Crystal & Symmetry & System & Functional & Remark & Result \\
\hline
trigonal VPbSbO6 & P312 & - & r2SCAN & - & formation energy -1.85 eV per atom \\
Cu0.25Ag0.75InTe2 & I-42d & random substitutional alloy & r2SCAN+rVV10 & - & mean nearest neighbour distances (Cu–Te) 2.59 Å; mean nearest neighbour distances (Ag–Te) 2.77 Å \\
wollastonite (CaSiO3) & P-1 & C on O's site, site 2i at 0.27 0.32 0.28 & HSE06 & - & transition level above valence band (+4/+3) 1.05 eV; transition level below conduction band (+4/+3) 5.62 eV; transition level above valence band (+1/0) 2.94 eV; transition level below conduction band (+1/0) 3.72 eV; transition level above valence band (0/-1) 3.86 eV; transition level below conduction band (0/-1) 2.81 eV \\
cubic In2O3 & - & Mg–N complex (MgIn–NO) & HSE06 & - & net spin moment (charge +2) 2 μB; net spin moment (charge +1) 1 μB; net spin moment (charge -1) 1 μB \\
triclinic Ru2Sr3O9(110) & P-1 & top layer O, then Sr2O4, O and 2 O, from the bulk band edges & r2SCAN & - & electron affinity 4.78 eV \\
CsCl-type AuY(100) & - & top layer Y, then Au and, on the other side, top layer Au, then Y & r2SCAN & - & mean surface energy 1.40 J/m²; mean tensile surface stress averaged over directions 0.4 N/m \\
tetragonal Pd2SrGe2(001) & I4/mmm & top layer Sr, then Ge & r2SCAN & - & work function 2.38 eV \\
trigonal Zn2SrSb2 & P-3m1 & H interstitial (H(i)) & HSE06 & further charges may be stable & transition level above valence band (+1/-1) 0.09 eV; transition level below conduction band (+1/-1) 0.29 eV \\
brownmillerite-type GaFeCa2O5(010) & - & top layer half a plane of O, then Fe, from the bulk band edges & r2SCAN+U & - & ionization potential 5.55 eV \\
monoclinic TaFeSr2O6(001) & P21/c & top layer Sr2O2, then 2 O, from the bulk band edges & r2SCAN+U & - & electron affinity 1.32 eV \\
Cu9Fe9S16 & P-42m & (001) surface, ending in Cu3Fe (out of Cu5Fe3) over 8 S and, on the other side, ending in Cu2Fe2 (out of Cu5Fe3) over 8 S & r2SCAN & - & mean surface energy 0.59 J/m²; mean tensile surface stress averaged over directions -0.4 N/m \\
diamond cubic Si & Fd-3m & C–H complex (C(i)–H(i)) & r2SCAN & - & transition level above valence band (+1/0) 0.32 eV; transition level above valence band (0/-1) 0.81 eV \\
triclinic AuSeO3Cl & P-1 & native Cl interstitial (Cl(i)) & DD-RSH-CAM & - & transition level above valence band (+1/0) 2.29 eV; transition level below conduction band (+1/0) 1.64 eV; transition level above valence band (0/-1) 3.49 eV; transition level below conduction band (0/-1) 0.44 eV \\
pirquitasite (SnZnAg2S4) & I-4 & vacant Sn site (VSn), in the growth that favours it most & r2SCAN with HSE06 band edges & - & formation energy with Fermi level at valence band top (charge +2) 1.03 eV; formation energy with Fermi level at valence band top (charge +1) 1.94 eV; formation energy with Fermi level at valence band top (charge -1) 3.44 eV; formation energy with Fermi level at valence band top (charge -2) 4.68 eV \\
trigonal Ca2SrP2 & P-3m1 & native P interstitial (P(i)) & r2SCAN+rVV10 with HSE06 band edges & further charges may be stable & zero phonon line (electron capture at charge +1) 1.17 eV; relaxation energy (electron capture at charge +1) 0.84 eV; mean phonon energy (electron capture at charge +1) 17 meV; lower bound on the Huang Rhys factor (electron capture at charge +1) 49.6; classical barrier to nonradiative capture (electron capture at charge +1) 0.03 eV \\
orthorhombic AgLaBaS3(001) & Cmcm & top layer half a plane of BaAgS, then S, from the bulk band edges & HSE06 & - & ionization potential 5.33 eV \\
NaAlSiO4 & Pca21 & Al on Na's site, site 4a at 0.02 0.05 0, in the growth that favours it most & r2SCAN with HSE06 band edges & further charges may be stable & formation energy with Fermi level in mid gap 1.83 eV \\
orthorhombic Al5Ni2La(011) & Immm & top layer half a plane of La, then Al & r2SCAN & - & surface energy 1.68 J/m² \\
tetragonal AlGaAg2Se4 & I-4 & Ag-on-Ga antisite defect (AgGa) & r2SCAN+rVV10 with HSE06 band edges & - & transition level above valence band (-1/-2) 1.21 eV; transition level below conduction band (-1/-2) 0.67 eV \\
tetragonal SiSe2 & I-42d & - & r2SCAN+rVV10 with HSE06 band edges & only lower bounds & p type limit above valence band -0.44 eV; n type limit below conduction band 0.05 eV \\
Co21Ge1.5W0.5B6 & Fm-3m & random substitutional alloy & r2SCAN & - & mean sizes of spin moments in atomic spheres (Co) 1.31 μB; mean sizes of spin moments in atomic spheres (W) 0.10 μB; mean sizes of spin moments in atomic spheres (B) 0.08 μB \\
cubic RuMgLa4 & F-43m & neutral vacant La site (VLa), site 24f at 0.31 0 0, La-rich & r2SCAN & - & unrelaxed formation energy 1.80 eV; change of net moment 0.0 μB \\
orthorhombic ZnHg2S3 & Cmc21 & N at the S position (NS), site 4a at 0 0.36 0.85 & HSE06 & - & transition level above valence band (+2/+1) 0.33 eV; transition level below conduction band (+2/+1) 0.93 eV; transition level above valence band (+1/-1) 0.57 eV; transition level below conduction band (+1/-1) 0.69 eV \\
cubic Zn2MgLa(100) & Fm-3m & top layer half a plane of Zn, then LaMg & r2SCAN & - & surface energy 1.16 J/m² \\
In0.75Bi0.25N & P63mc & random substitutional alloy & r2SCAN & The cell didn't keep the structure that is given, since its atoms moved up to 1.4 Å from their sites, so its values are those of a distorted form & mean lengths of the given structures bonds (In–N) 2.18 Å; mean lengths of the given structures bonds (Bi–N) 2.38 Å \\
antifluorite Na2Te(331) & - & top layer Na, then Te & r2SCAN+rVV10 & - & filled surface states above valence top 0.14 eV; tensile surface stress averaged over directions 0.1 N/m \\
tetragonal Cu2AgSbS4(101) & I-42m & top layer half a plane of Ag, then S & r2SCAN & - & outer atoms move out from slab middle (Ag) -0.95 Å \\
monoclinic SnZnCu2Te2Se2(100) & C2 & top layer half a plane of Cu, then TeSe & r2SCAN+rVV10 & - & tensile surface stress averaged over directions 0.2 N/m \\
ε-SnCu3 & Pmmn & Au as a dilute alloying solute & r2SCAN & it replaces Sn & heat of solution at saturation 0.13 eV; change of volume -4.1 Å³ per solute atom \\
hexagonal Cr6UP4(11-20) & P-6m2 & top layer P, then 2 Cr & r2SCAN & - & outer atoms move out from slab middle (P) 0.14 Å \\
trigonal VI2 & P-3m1 & - & r2SCAN+U+rVV10 & - & exfoliation energy 13.4 meV/Å²; exfoliation energy 64 meV/atom; layer ionisation energy 5.87 eV \\
monoclinic Ti7Ga2O6 & C2/m & Ag as a dilute alloying solute & r2SCAN & it replaces Ga; with a chemical potential of -0.45 eV for the replaced atom & heat of solution from its element 1.07 eV \\